{"formula": "In-Ga-Zn oxide (amorphous, 1:4:1 metal atomic ratio)", "case": "O atom (bonded to 3 Ga at 1.84 to 1.97 Å), defect-free, melt-quenched sample 7", "xc": "r²SCAN with semicore states", "remark": "such values missed their lab check; a learned potential made the glass", "¹⁷O QCC (C_Q) [MHz]": 4.74}
{"formula": "InGaZnO4 in a low-density amorphous state at 5.24 g/cm³", "case": "O atom (bonded to 2 Ga and 1 Zn; to 2 Ga and 2 Zn without the defect; 3.95 Å from the defect) at interstitial H (charge +1; as a hydroxyl; nearest metals Zn at 2.5 Å, Zn at 2.6 Å, Ga at 3.3 Å, Zn at 3.4 Å and In at 3.4 Å)", "xc": "DFT-r2SCAN", "remark": "such values missed their lab check; a learned potential made the glass; includes a lasting rearrangement of the glass", "¹⁷O QCC (C_Q) [MHz]": 4.35, "electric field gradient asymmetry parameter": 0.87}
{"formula": "non-crystalline In-Zn oxide of metal composition In:Zn = 1:5", "case": "O atom (bonded to 1 In and 3 Zn at 1.96 to 2.22 Å), defect-free, melt-quenched sample 6", "xc": "LAK on r²SCAN geometries", "remark": "such values missed their lab check; a learned potential made the glass", "¹⁷O QCC (C_Q) [MHz]": 2.73}
{"formula": "amorphous In-Zn oxide (In:Zn = 2:1)", "case": "O atom (bonded to 4 In; 3.15 Å from the defect) at interstitial H (charge +1; as a hydroxyl; nearest metals In at 2.7 Å, In at 2.8 Å, Zn at 2.8 Å, In at 2.9 Å and In at 3.1 Å)", "xc": "HSE06 on r²SCAN geometries", "remark": "such values missed their lab check; a learned potential made the glass", "¹⁷O QCC (C_Q) [MHz]": 3.01}
{"formula": "In-Ga-Zn oxide (amorphous, 1:2:1 metal atomic ratio)", "case": "O atom (bonded to 2 Ga and 1 Zn at 1.82 to 1.95 Å), defect-free, melt-quenched sample 7", "xc": "LAK on r²SCAN geometries", "remark": "such values missed their lab check; a learned potential made the glass", "¹⁷O QCC (C_Q) [MHz]": -4.65}
{"formula": "In-Ga-Zn oxide (amorphous, 3:2:1 metal atomic ratio)", "case": "O atom (bonded to 2 In and 1 Ga; 2.88 Å from the defect) at an O vacancy holding one H (charge +1; as H on metal; the missing O was bonded to 1 In, 1 Ga and 2 Zn; nearest metals Ga at 1.9 Å, Zn at 2.3 Å, In at 2.5 Å, Zn at 2.6 Å and Ga at 3.2 Å)", "xc": "DFT-r2SCAN", "remark": "such values missed their lab check; a learned potential made the glass; includes a lasting rearrangement of the glass", "¹⁷O QCC (C_Q) [MHz]": 3.50, "electric field gradient asymmetry parameter": 0.78}
{"formula": "amorphous Ga-Zn oxide (Ga:Zn = 1:2)", "case": "O atom (bonded to 2 Ga and 1 Zn; 2.85 Å from the defect) at an O vacancy with one H 4.0 Å away (charge -1; as H on metal; the missing O was bonded to 1 Ga and 2 Zn; the metals nearest to the vacant site are Zn at 1.4 Å, Zn at 1.7 Å, Ga at 2.1 Å, Ga at 3.1 Å and Zn at 3.2 Å)", "xc": "DFT-r2SCAN", "remark": "such values missed their lab check; a learned potential made the glass; metals trap two of the electrons, and in HSE06 such forms are almost never as stable as charge +1", "¹⁷O QCC (C_Q) [MHz]": 4.40, "electric field gradient asymmetry parameter": 0.16}
{"formula": "non-crystalline Ga-Zn oxide of metal composition Ga:Zn = 2:1", "case": "O atom (bonded to 2 Ga and 2 Zn at 1.85 to 2.15 Å), defect-free, melt-quenched sample 3", "xc": "LAK on r²SCAN geometries", "remark": "such values missed their lab check; a learned potential made the glass", "¹⁷O QCC (C_Q) [MHz]": -2.40}
{"formula": "non-crystalline In-Zn oxide of metal composition In:Zn = 1:2", "case": "O atom (bonded to 1 In and 3 Zn; 3.79 Å from the defect) at interstitial H (charge +1; as a hydroxyl; nearest metals Zn at 2.3 Å, Zn at 2.5 Å, Zn at 2.5 Å, In at 2.6 Å and Zn at 2.7 Å)", "xc": "DFT-r2SCAN", "remark": "such values missed their lab check; a learned potential made the glass; the sign means little, as η is near 1", "¹⁷O QCC (C_Q) [MHz]": -2.64, "electric field gradient asymmetry parameter": 0.94}
{"formula": "non-crystalline In-Ga oxide of metal composition In:Ga = 3:1", "case": "O atom (bonded to 4 In; 3.89 Å from the defect) at an O vacancy holding two H (charge +2; as one H on metal and a hydroxyl; the missing O was bonded to 2 In and 2 Ga; nearest metals Ga at 1.8 Å, In at 2.4 Å, Ga at 2.4 Å, In at 2.4 Å and Ga at 3.4 Å)", "xc": "LAK on r²SCAN geometries", "remark": "such values missed their lab check; a learned potential made the glass", "¹⁷O QCC (C_Q) [MHz]": -1.80}
{"formula": "non-crystalline In-Ga oxide of metal composition In:Ga = 1:2", "case": "O atom (neighbours Ga at 1.79 Å (which has 4 O), Ga at 1.91 Å (5 O), In at 2.11 Å (5 O), In at 2.51 Å (6 O); 2.61 Å from the defect) at interstitial H (charge -1; as H on metal; nearest metals Ga at 1.6 Å, In at 2.5 Å, Ga at 2.7 Å, Ga at 2.8 Å and In at 3.5 Å)", "xc": "HSE06 on r²SCAN geometries", "remark": "such values missed their lab check; a learned potential made the glass; usually not the lowest form at this charge; includes a lasting rearrangement of the glass", "¹⁷O QCC (C_Q) [MHz]": 3.09, "electric field gradient asymmetry parameter": 0.73}
{"formula": "In-Ga-Zn oxide (amorphous, 2:1:3 metal atomic ratio)", "case": "O atom (bonded to 4 Zn; 2.92 Å from the defect) at an O vacancy (charge +2; the missing O was bonded to 1 In, 1 Ga and 2 Zn; nearest metals Zn at 2.1 Å, Zn at 2.3 Å, In at 2.4 Å, Ga at 2.4 Å and Zn at 3.3 Å)", "xc": "HSE06 on r²SCAN geometries", "remark": "such values missed their lab check; a learned potential made the glass", "¹⁷O QCC (C_Q) [MHz]": -2.77}
{"formula": "In-Ga-Zn oxide (amorphous, 1:1:2 metal atomic ratio)", "case": "O atom (bonded to 2 In and 1 Zn; 3.69 Å from the defect) at an O vacancy with one H 4.3 Å away (charge -1; as H on metal; the missing O was bonded to 2 In and 2 Zn; the metals nearest to the vacant site are In at 1.7 Å, Zn at 1.9 Å, Zn at 2.0 Å, Zn at 2.6 Å and Zn at 3.3 Å)", "xc": "LAK on r²SCAN geometries", "remark": "such values missed their lab check; a learned potential made the glass; it may ionize in a larger cell; metals trap two of the electrons, and in HSE06 such forms are almost never as stable as charge +1; includes a lasting rearrangement of the glass; the sign means little, as η is near 1", "¹⁷O QCC (C_Q) [MHz]": 2.69}
{"formula": "In-Ga-Zn oxide (amorphous, 5:1:6 metal atomic ratio)", "case": "O atom (bonded to 1 In, 1 Ga and 1 Zn; 3.77 Å from the defect) at an O vacancy (charge 0; the missing O was bonded to 2 In and 2 Zn; nearest metals In at 1.8 Å, In at 1.9 Å, Zn at 2.0 Å, Zn at 2.6 Å and Ga at 3.7 Å)", "xc": "HSE06 on r²SCAN geometries", "remark": "such values missed their lab check; a learned potential made the glass", "¹⁷O QCC (C_Q) [MHz]": 3.97}
{"formula": "amorphous Ga2O3", "case": "O atom (bonded to 3 Ga; 2.33 Å from the defect) at an O vacancy (charge +2; the missing O was bonded to 3 Ga; nearest metals Ga at 1.9 Å, Ga at 2.4 Å, Ga at 2.7 Å, Ga at 3.0 Å and Ga at 3.2 Å)", "xc": "DFT-r2SCAN", "remark": "such values missed their lab check; a learned potential made the glass", "¹⁷O QCC (C_Q) [MHz]": 6.03, "electric field gradient asymmetry parameter": 0.24}
{"formula": "In-Ga-Zn oxide (amorphous, 4:1:1 metal atomic ratio)", "case": "O atom (bonded to 3 In and 1 Ga at 1.92 to 2.34 Å), defect-free, melt-quenched sample 6", "xc": "r²SCAN with semicore states", "remark": "such values missed their lab check; a learned potential made the glass; the sign means little, as η is near 1", "¹⁷O QCC (C_Q) [MHz]": 1.81}
{"formula": "non-crystalline In-Ga oxide of metal composition In:Ga = 2:1", "case": "O atom (bonded to 3 In and 1 Ga at 1.89 to 2.60 Å), defect-free, melt-quenched sample 5", "xc": "r²SCAN with semicore states", "remark": "such values missed their lab check; a learned potential made the glass", "¹⁷O QCC (C_Q) [MHz]": 4.52}
{"formula": "amorphous In-Ga-Zn oxide (In:Ga:Zn = 3:1:1)", "case": "O atom (bonded to 2 In, 1 Ga and 1 Zn; 3.82 Å from the defect) at interstitial H (charge -1; as H on metal; nearest metals In at 1.8 Å, In at 2.3 Å, In at 2.7 Å, In at 3.0 Å and Ga at 3.2 Å)", "xc": "LAK on r²SCAN geometries", "remark": "such values missed their lab check; a learned potential made the glass; usually not the lowest form at this charge", "¹⁷O QCC (C_Q) [MHz]": 2.89}
{"formula": "non-crystalline In-Ga oxide of metal composition In:Ga = 1:5", "case": "O atom (bonded to 1 In and 2 Ga at 1.86 to 2.13 Å), defect-free, melt-quenched sample 3", "xc": "r²SCAN with semicore states", "remark": "such values missed their lab check; a learned potential made the glass", "¹⁷O QCC (C_Q) [MHz]": 5.88}
{"formula": "amorphous In-Ga-Zn oxide (In:Ga:Zn = 10:1:1)", "case": "O atom (bonded to 4 In; 2.63 Å from the defect) at two interstitial H from a split H2 (charge 0; as one H on metal and a hydroxyl; the metals nearest to either H are In at 1.9 Å, In at 2.0 Å, In at 2.5 Å, In at 2.6 Å and In at 2.7 Å)", "xc": "HSE06 on r²SCAN geometries", "remark": "such values missed their lab check; a learned potential made the glass", "¹⁷O QCC (C_Q) [MHz]": 2.79}
{"formula": "non-crystalline In-Zn oxide of metal composition In:Zn = 5:1", "case": "O atom (bonded to 3 In and 1 Zn at 2.07 to 2.20 Å), defect-free, melt-quenched sample 3", "xc": "LAK on r²SCAN geometries", "remark": "such values missed their lab check; a learned potential made the glass", "¹⁷O QCC (C_Q) [MHz]": 2.50}
{"formula": "non-crystalline In-Ga oxide of metal composition In:Ga = 1:1", "case": "O atom (bonded to 2 In and 1 Ga at 1.85 to 2.13 Å) (the higher in coupling of 2 such), defect-free, melt-quenched sample 8", "xc": "r²SCAN with semicore states", "remark": "such values missed their lab check; a learned potential made the glass", "¹⁷O QCC (C_Q) [MHz]": 5.12}
{"formula": "In-Ga-Zn oxide (amorphous, 1:3:2 metal atomic ratio)", "case": "O atom (bonded to 2 Ga and 1 Zn; 3.24 Å from the defect) at interstitial H (charge +1; as a hydroxyl; nearest metals Zn at 2.2 Å, Zn at 2.4 Å, In at 2.6 Å, Zn at 2.6 Å and Ga at 2.9 Å)", "xc": "DFT-r2SCAN", "remark": "such values missed their lab check; a learned potential made the glass", "¹⁷O QCC (C_Q) [MHz]": 5.00, "electric field gradient asymmetry parameter": 0.89}
{"formula": "a-In2O3", "case": "O atom (bonded to 4 In; 3.32 Å from the defect) at an O vacancy (charge 0; the missing O was bonded to 4 In; nearest metals In at 1.9 Å, In at 2.0 Å, In at 2.4 Å, In at 2.5 Å and In at 3.6 Å)", "xc": "HSE06 on r²SCAN geometries", "remark": "such values missed their lab check; a learned potential made the glass; it may ionize in a larger cell", "¹⁷O QCC (C_Q) [MHz]": 1.51}